At the r²SCAN+rVV10//rev-vdW-DF2 level, the reaction Al(C2H5)3* → Al(C2H5)2* + C2H5* on Al-terminated Al3Ti(110) precovered with 2.9 CH3CH(CH3)O per nm² (1.4 nm² cell) (remark: the same calculation in rev-vdW-DF2 missed its lab check on clean surfaces' barriers; an adsorbed state may be short-lived; the layer rearranges into a lower form than its reference) shows an activation energy from the adsorbed reactant of 0.11 eV.